Formula & System & Functional & Remark & (+1/0) charge transition level above the VBM of amorphous ZrO$_{2}$ [eV] \\
\hline
oxygen-vacancy–fluorine complex near the interface of an amorphous ZrO$_{2}$ film on amorphous Al$_{2}$O$_{3}$ & 0.9 Å from interface 1 on the amorphous Al$_{2}$O$_{3}$ side & HISS & one site in one model; the glass itself may hold the carrier; the same calculation in HSE06 missed its lab check & 5.40 \\